{"formula": "(110) face of germanium capped with hydrogen atoms", "case": "reaction Si2H6(g) + H* → Si2H5* + H2(g) (exchange with a surface group; the molecule's Si atom gives one of its own H atoms to the leaving group, and takes the surface's) at a surface Ge atom, 1.36 nm² cell", "xc": "r2SCAN+rVV10", "lower limit of the transition-state imaginary frequency [cm⁻¹]": 779}
{"formula": "amorphous indium zinc oxide with an atomic In:Zn ratio of 5:1", "case": "O atom (neighbours In at 2.04 Å (which has 5 O), In at 2.12 Å (5 O), In at 2.27 Å (6 O), Zn at 2.35 Å (5 O); 2.58 Å from the defect) at an O vacancy (charge +2; the missing O was bonded to 3 In and 1 Zn; nearest metals Zn at 2.1 Å, In at 2.4 Å, In at 2.5 Å, In at 2.6 Å and In at 3.1 Å), 1 eV broadening, energy scale calibrated to ZnO's measured peak", "xc": "r2SCAN with a full core hole", "remark": "such values missed their lab check; a learned potential made the glass", "oxygen K-edge photoabsorption onset (defined by σ reaching 0.25 Mb) [eV]": 531.11, "O K-edge XAS centroid (528–548 eV) [eV]": 538.07, "oxygen K-edge absorption peak energy (1st of 3 peaks) [eV]": 533.5, "E_peak (O K-edge XAS, 2nd of 3 peaks) [eV]": 537.6, "O K-edge absorption peak energy (3rd of 3 peaks) [eV]": 541.2}
{"formula": "clean m-HfO2(-111)", "case": "one impact of a neutral 50 eV Ar atom, incident at 30° from the normal, on a line that passes 1.97 Å from O 1.0 Å below the top and 0.48 Å from Hf 1.5 Å below the top, slab at 0 K, depths below the host's highest atom, negative above it", "xc": "r2SCAN molecular dynamics", "remark": "one trajectory, not a mean", "instantaneous separation r between the projectile and its nearest neighbour at 27.9 fs [Å]": 1.42, "instantaneous separation r between the projectile and its nearest neighbour at 40.9 fs [Å]": 2.47, "instantaneous separation r between the projectile and its nearest neighbour at 52.3 fs [Å]": 3.50, "instantaneous separation r between the projectile and its nearest neighbour at 58 fs [Å]": 3.80, "instantaneous separation r between the projectile and its nearest neighbour at 69.4 fs [Å]": 4.52}
{"formula": "4H-SiC", "case": "Sc_Si center, 4H polytype, charge 0, spin 1/2, on the quasi-cubic site of Si, about Cs symmetry, nucleus: C with 3 Si at 1.86 to 1.88 Å and 1 Sc at 2.16 Å, with the most spin", "xc": "HSE", "¹³C isotropic hyperfine parameter a_iso [MHz]": 53.5, "dipolar ¹³C hyperfine coupling constant T (A∥ = a_iso + 2T) [MHz]": 50.2, "site spin magnetisation (Voronoi-cell integration) [electrons]": 0.524, "s contribution to the site's PAW-sphere spin magnetisation [electrons]": 0.017, "net p-electron spin within the atom's projector augmented-wave sphere [electrons]": 0.284}